compound, space group, case, theory, remark, net spin moment [μ_B/atom], experimental value
RuFe₃Zn₄, #123, -, vdW-DF2, -, 1.0, -
rubidium nickel fluoride, #221, at the lattice parameters of KNiF₃, LAK, -, 0.0, "unstrained RbNiF3 (6H, P63/mmc): saturation moment per atom 0.152 μB"
Ti₂PtAl₃, #194, -, r2SCAN, doubtful, 0.4, -
LiFeO₃, #148, -, r2SCAN, -, 0.0, -